formula & symmetry & system & method & remark & ionization potential [eV] \\
\hline
cubic Rb2NaRhF6 & Fm-3m, #225 & (110)-oriented surface, film 12.0 angstroms in thickness & HSE06 & - & 6.54 \\
Ba$_4$SbBr$_5$(010) & No. 12 & 7.4 Å thick & r²SCAN & - & 3.13 \\
magnesium metasilicate post-perovskite(110) & No. 63 & 10.3 Å thick & r²SCAN+rVV10 & - & 6.30 \\
InGa2Te3 & - & neutral Te vacancy (site 2 of 6) in a sheet, 36-atom cell & HSE03 & doubtful & 5.35 \\
Ba2ThAg2Se5 & C2/m & (010) surface, 4.3 Å film & r²SCAN & - & 4.99 \\
CsSbF4 & C2 & (100) surface, 15.1 Å film & r²SCAN+D3(BJ)-ATM & - & 7.03 \\
SrZnOTe(100) & No. 36 & 8.5 Å thick & HISS & - & 5.64 \\
Bi$_5$SbS$_4$Te$_5$ & No. 8 & two-dimensional structure, 2L & SG4 & - & 5.49 \\